Simulation summary

Compound	Space group	Case	Method	Bulk modulus B [GPa]
Cs2IBr	No. 123	(1+1) SL	PET-OMat-S (machine-learned potential)	11
Al2AsP	No. 160	-	SevenNet-l3i5 (machine-learned potential)	77